First-principles data

Formula, Symmetry, Method, Remark, Logarithmic volume derivative of the magnetic moment, Incompressibility K [GPa]
MgZr6O12, R-3, r2SCAN, -, 0.76, 199
DyNi4Au, F-43m, r2SCAN, 4f moments left out, 1.85, 162
Sr2FeRhO6, Fm-3m, r²SCAN+U, -, 0.02, 171
MnAlTe4, P2/m, r²SCAN+rVV10, -, 0.23, 33.2
Co2Al, Cmmm, r2SCAN, -, 0.70, 185
Cr4ZnC2P, P-6m2, r2SCAN, -, 1.67, 125
C10H14MnN8O2, P-1, r²SCAN+rVV10, -, -0.03, 12.8
CaFeAl11, C2/m, r2SCAN, -, 3.12, 80.7
Ba4ZnAl3, Pmm2, r2SCAN, -, 2.75, 22.9
CoNi9Pt2, P4/mmm, r2SCAN, -, 0.59, 223
TiV2Rh, F-43m, r2SCAN, -, 3.66, 164
Hf2Ti3In3, Immm, r2SCAN, -, 1.63, 102
PtRuO4, Cmmm, r2SCAN, -, 0.71, 260
orthorhombic CoSe2, -, r2SCAN, -, 1.20, 99.0
Sc5Mn, C2/m, r2SCAN, -, 0.34, 56.1
Y4Ga2S, C2/m, r2SCAN, -, 0.31, 67.1
Sc2CoCu, P4/mmm, r2SCAN, -, 1.54, 94.5
BaCuF6, R-3m, r2SCAN, -, 0.02, 52.4
Fe3SnV2(PO4)6, P1, r²SCAN+U, -, 0.11, 149
Ca2NiNbO6, P21/m, r²SCAN+U, -, 1.72, 157
LaNi2, I41/amd, r2SCAN, -, 19.7, 89.7
CaFe2SiP, I4mm, r2SCAN, -, 0.55, 110
V2Pd13, P-1, r2SCAN, -, 3.44, 181
LuFe6Ga6, Immm, r2SCAN, -, 1.13, 127
Sc2MgHf, R-3m, r2SCAN, -, 0.16, 61.1
V6Ga5, P63/mmc, r2SCAN, -, 7.19, 132
TiFe4Al8, I4/mmm, r2SCAN, -, 1.84, 125
Sc4FeZn3, P4/mmm, r2SCAN, -, 1.32, 77.4
Sr3LaMg4, P4/mmm, r2SCAN, -, 1.38, 22.8
La3ScSn2, Immm, r2SCAN, -, 0.30, 50.4
Ni2VS4, Imma, r2SCAN, -, 3.03, 84.1
Cr3Se2S2, C2/m, r2SCAN, -, 0.32, 73.4